First-principles data

| Compound | System | Theory | Remark | ⁵⁷Fe isotropic HFC constant [MHz] | Anisotropic ⁵⁷Fe hyperfine coupling constant b (A∥ = a + 2b) [MHz] |
|---|---|---|---|---|---|
| Si (elemental silicon) | iron on a lattice site, charge 0, spin 2, about Cs symmetry, nucleus: Fe with 4 Si at 2.39 to 2.44 Å, part of the defect and with the most spin | PBEsol on HSE06 geometries | transition-metal guests' couplings missed their lab check; not a gapped ground state in this method; the orbital term is left out, and may be large | -3.18 | -1.06 |